DFT results

Compound  Space group  Theory  Remark  Result
CrZnAl₂  I4̄m2  WC  without LO-TO splitting  highest optical phonon frequency at Γ 359 cm^-1
Li₂Tl₂STe₃  C2  evGW@r2SCAN  -  calculated minimum direct band gap 1.661 eV
HfPd₂Ni  I4/mmm  PBEsol  doubtful: differences from other cells or methods may come from unequal k-meshes, smearings or other settings  single-crystal elastic constant C44 97.63 GPa
TaRuNiZn  F4̄3m  HISS  -  calculated E_g 0.00 eV
In₅GaP₆  P4̄m2  PET-MAD-S 1.6 (machine-learned potential)  without LO-TO splitting  highest optical phonon frequency at Γ 351 cm^-1
AlVO4  F-43m  EV93  doubtful  reciprocal of the direction-averaged inverse hole effective mass 1.923 m_0
Ta2VPt  P4/mmm  MACE-MPA-0 (machine-learned potential)  -  single-crystal elastic constant C44 65.47 GPa; Poisson's ratio (Voigt–Reuss–Hill average) 0.369; longitudinal acoustic velocity (polycrystalline average) 4.317 km/s; shear sound speed (polycrystalline) 1.968 km/s; Debye temperature from elastic constants 260.5 K
CaLaRh2  P4/mmm  LDA  -  formation enthalpy -0.46 eV atom⁻¹
B2 YIn  Pm-3m  PBEsol  -  calculated E_g 0.00 eV
ScIn₂N₃  Immm  PBEsol  -  K_0 188 GPa
CaAl₂Se₄  I4̄  r2SCAN+D3(BJ)  -  mean atomic volume 25.8 A^3/atom
BaAgSn  P4/nmm  PBEsol  -  electron-phonon resistivity at 300 K 66.5 μΩ cm